Calculations on Mg substituting for Ta in L12 TaRh3 (Pm-3m) (1 in 8) with r2SCAN+SOC yield a density of states within about 0.4 eV of the Fermi level of 0.639 states/eV per atom.